Simulation summary

CCSD(T)//ωB97X-D3(BJ) run on H atom loss from gaseous CF₃CH₂CH₃ to form CF₃CH₂CH₂, parent molecule: 1,1,1-trifluoropropane (remark: not checked against measurements) finished: bond dissociation energy at 0 K = 4.35 eV
PBE0-D3(BJ)//ωB97X-D3(BJ) run on H atom loss from gaseous GeH₂(OH₂) to form GeH(OH₂) (remark: not checked against measurements) finished: bond dissociation energy at 0 K = 2.88 eV
r2SCAN-D4//ωB97X-D3(BJ) run on gas-phase dissociation CH2NHMe → CH3NHCH + H, parent molecule: methylaminomethyl radical (remark: not checked against measurements) finished: bond dissociation energy at 0 K = 3.20 eV
ωB97M-V//ωB97X-D3(BJ) run on the gas-phase dissociation BMeF2 → BF2 + CH3 (remark: not checked against measurements) finished: bond dissociation energy at 0 K = 4.77 eV
PBE0-D3(BJ)//ωB97X-D3(BJ) run on Cl atom loss from gaseous WFCl₅ to form WFCl₄ (remark: not checked against measurements) finished: bond dissociation energy at 0 K = 2.27 eV
B2GP-PLYP-D3(BJ)//ωB97X-D3(BJ) run on gas-phase dissociation Ir(EtCp)(C2H4)2 → Ir(C2H4)2 + EtCp (remark: not checked against measurements) finished: bond dissociation energy at 0 K = 4.11 eV
B2GP-PLYP-D3(BJ)//ωB97X-D3(BJ) run on F atom loss from gaseous SF₄ to form SF₃ (remark: not checked against measurements) finished: bond dissociation energy at 0 K = 3.90 eV
PBE0-D3(BJ)//ωB97X-D3(BJ) run on gas-phase dissociation TaMeCl4 → TaCl4 + CH3 (remark: not checked against measurements) finished: bond dissociation energy at 0 K = 2.32 eV
ωB97M-V//ωB97X-D3(BJ) run on gas-phase dissociation WCl5(PMe3) → WCl5 + PMe3 (remark: not checked against measurements) finished: bond dissociation energy at 0 K = 1.53 eV
CCSD(T)//ωB97X-D3(BJ) run on gas-phase fragmentation of Hf(SH) into atomic hafnium and SH (remark: not checked against measurements; an atom's spin-orbit lowering may be too small; the neutral has a lower form) finished: bond dissociation energy at 0 K = 3.81 eV
PBE0-D3(BJ)//ωB97X-D3(BJ) run on the gas-phase dissociation GeCl2Br → GeClBr + Cl (remark: not checked against measurements) finished: bond dissociation energy at 0 K = 2.08 eV
r2SCAN-D4//ωB97X-D3(BJ) run on reaction RuBr₂(CO)₃(g) → RuBr₂(CO)₂(g) + CO(g) (remark: not checked against measurements) finished: bond dissociation energy at 0 K = 1.44 eV